{"compound": "Fr₃BiF₇", "space_group": "Cm, No. 8", "method": "r2SCAN meta-GGA", "mh* (∥ a) [m_0]": 3.9, "mh* along b [m_0]": 17}